amorphous InGaZnO4 generated with a cooling rate of 270 K/ps, O atom (neighbours In at 2.05 Å (which has 5 O), In at 2.08 Å (5 O), Zn at 2.14 Å (5 O)), defect-free, melt-quenched sample 4 / LAK ΔSCF on r2SCAN geometries (remark: not checked against measurements; a learned potential made the glass) / core-level O 1s binding-energy shift (relative to its element's mean in the defect-free film): -0.77 eV
free-standing monolayer GaSe / r2SCAN+rVV10 + spin-orbit coupling (remark: such values missed their lab check) / valence band maximum relative to the vacuum level: -6.06 eV
cubic boron nitride, arsenic dopant on a boron site (As(B)), [defect] = 1×10²⁰ cm⁻³, q = +2, ignoring scattering from mobile carriers / PBEsol (partly with r2SCAN force constants) + T-matrix and Boltzmann transport (remark: the same calculation in r2SCAN missed its lab check on dopants that give free carriers; from a small supercell, whose images affect the defect strongly) / mean phonon-defect scattering rate from the mass change alone (3 THz): 0.79 ns⁻¹ / mean phonon-defect scattering rate from the mass change alone (4 THz): 3.3 ns⁻¹ / mean phonon-defect scattering rate from the mass change alone (6 THz): 45 ns⁻¹ / mean phonon-defect scattering rate from the mass change alone (8 THz): 500 ns⁻¹ / mean phonon-defect scattering rate from the mass change alone (12 THz): 94 ns⁻¹ / mean phonon-defect scattering rate from the mass change alone (16 THz): 66 ns⁻¹
methylated amorphous SiO2 as a model for SiOCH, with 2.8 Si–CH3 nm⁻² and 1.4 OH nm⁻², reaction [C4H6O2]H* + RuO4 → [C4H6O2]ORuO2(OH)* at a full inhibitor layer of butanoic acid (bound by nPrCOOH + OH* → C4H7O2* + H2O; 0.7 per nm²), 10 Pa gas pressure, 1.45 nm² cell / transition-state theory on ωB97M-V//r2SCAN+rVV10 (remark: not checked against measurements; its electronic state is in doubt; one patch of a glass that a learned potential made; the slab may have a lower form; with estimated vibrations) / Arrhenius activation energy of the reaction from the adsorbed state (250 °C): 0.98 eV / log10 of the rate constant of the reaction from the adsorbed state in s⁻¹ (250 °C): 2.7 / log10 of the reverse rate constant in s⁻¹ (250 °C): -13.1 / log10 of the forward rate per site in s⁻¹, ignoring the reverse reaction (250 °C): -5.4
A-type lanthana, zinc dopant on a lanthanum site (Zn(La)), M_tot = 1 μ_B at q = 0, M_tot = 0 μ_B at q = -1 / r²SCAN (remark: the same atoms are lower as another defect; such values missed their lab check) / effective phonon energy (charge 0, along the 0/-1 configuration coordinate): 15 meV / relaxation energy (charge -1, from the geometry of charge 0): 0.79 eV / Huang Rhys factor (charge -1, from the geometry of charge 0): 26 / effective phonon energy (charge -1, along the 0/-1 configuration coordinate): 23 meV / emission width at 0 K (electron capture at charge 0): 0.45 eV
rock-salt magnesia, chlorine dopant on an oxygen site (Cl(O)), most stable geometry for each charge state / HSE06 (remark: not checked against measurements) / isotropic principal value of the elastic dipole (positive if it expands the crystal) (charge +1, Fermi level at the valence band top): 14.4 eV
bare TiSi2 (C54) (001), reaction HfCp2Cl2 → Hf(C5H5)2Cl* + Cl* (HfCp2Cl2 = dichlorobis(cyclopentadienyl)hafnium), cell footprint 1.57 nm² / RPBE//r2SCAN+rVV10 (remark: r2SCAN+rVV10 missed its lab check on barriers; the slab has a lower form) / transition-state energy (relative to the separated reactants): 0.10 eV
ordered In0.125Al0.875N (Cm), germanium dopant on an indium site (Ge(In)), chemically ordered alloy, elemental reservoirs (Δμ_i = 0 for all species) / HSE06 (remark: not checked against measurements) / formation energy with Fermi level in mid gap: -1.43 eV / most stable charge with Fermi level in mid gap: 1 e / formation energy with Fermi level at valence band top (charge +1): -3.70 eV